DFT results

Task: estimate the r²SCAN + SOC result for Ni2RhZn (Cmmm).
Answer: orbital moments (spins along b, Rh) 0.029 μB and orbital moments (spins along a, Rh) 0.021 μB

Q: What does r²SCAN + SOC give for Co16 Ti1 Y2 (#160)?
A: The orbital moments (spins along c, Ti) is -0.024 μB and the orbital moments (spins along a, Ti) is -0.025 μB.

Task: estimate the r²SCAN + SOC result for Y6CrTe2 (P-62m).
Answer: orbital moments (spins along c, Cr) -0.020 μB

Q: What does r²SCAN + SOC give for Ir2 Ni1 Rh9 (#123)?
A: The orbital moments (spins along c, Ni) is 0.046 μB and the orbital moments (spins along c, Ir) is 0.017 μB.

Q: What does r²SCAN + SOC give for B1 Mn1 Si1 (#11)?
A: The orbital moments (spins along [0.49 0 1], Mn) is 0.003 μB.

Task: estimate the r²SCAN + SOC result for V2CrCoIr2Al2 (P-4m2).
Answer: orbital moments (spins along c, V) 0.004 μB, orbital moments (spins along c, Cr) 0.043 μB, orbital moments (spins along c, Co) 0.020 μB, orbital moments (spins along a, V) 0.011 μB and orbital moments (spins along a, Co) 0.021 μB

Task: estimate the r²SCAN + SOC result for Co1 K1 Na1 O3 (#15).
Answer: orbital moments (spins along [0.83 0 1], Co) 0.025 μB

Task: estimate the r²SCAN + SOC result for Co2 Fe8 Si1 (#12).
Answer: orbital moments (spins along b, Si) -0.003 μB, orbital moments (spins along [−0.29 0 1], Co) 0.072 μB and orbital moments (spins along [−0.29 0 1], Si) -0.002 μB

Q: What does r²SCAN + SOC give for LaMnN3 (C2/m)?
A: The orbital moments (spins along [0.43 0 1], La) is 0.003 μB and the orbital moments (spins along b, La) is -0.002 μB.

Task: estimate the r²SCAN + SOC result for Co1 Ni2 Zr8 (#139).
Answer: orbital moments (spins along [0 1 0.04], Co) 0.048 μB, orbital moments (spins along [0 1 0.04], Ni) 0.023 μB, orbital moments (spins along a, Co) 0.047 μB and orbital moments (spins along a, Ni) 0.023 μB

Task: estimate the r²SCAN + SOC result for Co1 Fe3 Y2 (#166).
Answer: orbital moments (spins along c, Y) -0.009 μB, orbital moments (spins along c, Fe) 0.050 μB and orbital moments (spins along a, Fe) 0.050 μB

Q: What does r²SCAN + SOC give for Co1 Ni1 Pd6 (#123)?
A: The orbital moments (spins along c, Co) is 0.090 μB.

Q: What does r²SCAN + SOC give for Al2 Au1 Fe1 (#123)?
A: The orbital moments (spins along c, Fe) is 0.031 μB, the orbital moments (spins along c, Au) is 0.005 μB, the orbital moments (spins along a, Fe) is 0.037 μB and the orbital moments (spins along a, Au) is 0.012 μB.

Q: What does r²SCAN + SOC give for Co1 Ir2 Ti1 (#123)?
A: The orbital moments (spins along c, Co) is 0.065 μB and the orbital moments (spins along a, Co) is 0.050 μB.

Task: estimate the r²SCAN + SOC result for Cl6 Cu1 Fe1 K2 (#225).
Answer: orbital moments (spins along c, Fe) 0.040 μB and orbital moments (spins along a, Fe) 0.038 μB

Q: What does r²SCAN + SOC give for O2 Pt1 Rb2 (#139)?
A: The orbital moments (spins along c, O) is -0.027 μB and the orbital moments (spins along [1 −1 0], Pt) is 0.254 μB.

Task: estimate the r²SCAN + SOC result for Co4NiPt3 (Immm).
Answer: orbital moments (spins along a, Ni) 0.050 μB and orbital moments (spins along b, Ni) 0.016 μB

Q: What does r²SCAN + SOC give for RbGeVBr6 (P312)?
A: The orbital moments (spins along c, Br) is 0.007 μB.

Task: estimate the r²SCAN + SOC result for Ir5 Mn1 Ti4 (#123).
Answer: orbital moments (spins along c, Mn) 0.032 μB and orbital moments (spins along a, Mn) 0.042 μB

Task: estimate the r²SCAN + SOC result for CaMn(PO4)2 (C2/m).
Answer: orbital moments (spins along [−0.35 0.09 1], Mn) -0.015 μB and orbital moments (spins along [1 −0.70 0.52], Mn) -0.016 μB

Task: estimate the r²SCAN + SOC result for Mn3 Si1 Ti2 (#194).
Answer: orbital moments (spins along c, Mn) 0.009 μB, orbital moments (spins along b, Ti) -0.011 μB and orbital moments (spins along b, Mn) 0.009 μB

Q: What does r²SCAN + SOC give for CoPd (Cmmm)?
A: The orbital moments (spins along b, Pd) is 0.035 μB and the orbital moments (spins along a, Pd) is 0.033 μB.

Q: What does r²SCAN + SOC give for Ba1 Mn1 P1 Zn1 (#129)?
A: The orbital moments (spins along c, Mn) is 0.008 μB and the orbital moments (spins along a, Mn) is 0.012 μB.

Task: estimate the r²SCAN + SOC result for Co2 Ni1 Ti2 (#63).
Answer: orbital moments (spins along a, Ni) -0.003 μB and orbital moments (spins along c, Ni) 0.001 μB